beta-Ga2O3, W_Ga center, charge +1, spin 1, on the Ga site with 6 O at a mean 2.00 Å, about C1 symmetry, nucleus: Ga with 6 O at 1.91 to 2.14 Å, 3.16 Å from the atom with the most spin / DD-PBE0 on HSE06 geometries / nuclear quadrupole coupling constant (NQCC) of gallium-69: 12.6 MHz / ∫(ρ↑ − ρ↓) dV over the atom's Voronoi cell: 0.009 electrons
GaN, F_N–Mn_Ga pair, charge +2, spin 2, about Cs symmetry, nucleus: Ga with 4 N at 1.94 to 1.97 Å, 3.3 Å from the atom with the most spin / DD-PBE0 on HSE06 geometries / nuclear quadrupole coupling constant (NQCC) of gallium-69: 6.70 MHz / ∫(ρ↑ − ρ↓) dV over the atom's Voronoi cell: 0.009 electrons